rhombohedral bismuth telluride (R-3m), 2D form, 1 monolayer by vdW-DF-C09 => electron affinity χ 4.30 eV [experiment: Bi2Te3 (R-3m): electron affinity = 5.2 eV]
tetragonal ZrVC2(1 1 0) (P4/mmm), 8.9 Å thick film by PBEsol => mean nearest-neighbour distance 2.110 Å, film thickness measured between the outermost atomic centers 6.725 Å, shortest interatomic distance 1.928 Å
monoclinic YScN2 (C2/m) by LDA => calculated bandgap energy 0.00 eV
Cd6SeSTe4 (Cm) by PET-OMat-S (machine-learned potential) => polycrystalline transverse sound velocity 1.614 km s⁻¹, Debye temperature from elastic constants 167.5 K
tetragonal thallium indium diselenide by PBEsol => calculated bandgap energy 0.33 eV [experiment: band gap = 1.2 eV (indirect)]
cubic sodium selenoantimonate(0 0 1), 18.5 Å thick film by r2SCAN+D4 => electron affinity χ 4.50 eV
MoSSe (P-3m1), sheet, 3 layers by HSE06@PBE (remark: doubtful) => ionisation energy 5.52 eV
monoclinic ScInN2 (P2/m), C_N (site 3 of 4), substitution level 1/12 by SevenNet-0 (machine-learned potential) => ΔE_sub 2.07 eV
Si2CGe (P-4m2), Ga substituting for Si, 25% Ga by PBE => DOS near EF (about ±0.4 eV) 0.136 states/eV per atom
PtPd2Bi3 (R-3c), (11-20) surface, 3.7 Å film by PBE => workfunction 4.58 eV
rock-salt TiC (Fm-3m), Ta substituting for Ti, 1 in 16 by PBEsol => DOS near EF (about ±0.4 eV) 0.172 states/eV per atom
monoclinic Si5C3Ge2 (Cm), Ga_Si (site 5 of 5), with 20% gallium by SCAN => DOS near EF (about ±0.4 eV) 0.099 states/eV per atom
orthorhombic Be3CuO4 (Amm2), Cl_O (next to 4 Be), substitution level 1/16 by r2SCAN (remark: doubtful: it includes the strain energy of another functional's geometry) => ΔE_sub 1.87 eV
monoclinic ScInGa2N4 (P2/m) by PBEsol => average nearest-neighbor distance around Ga (CN = 6) 2.149 Å
rhombohedral ZnBi2Se4 (R-3m) by PBE+D3(BJ) => V/N 25.3 Å3/atom
BaScGa8 (C2/m), (010) surface, 4.6 Å film by PBEsol (remark: doubtful) => DOS near EF (about ±0.2 eV) 0.500 states/eV per atom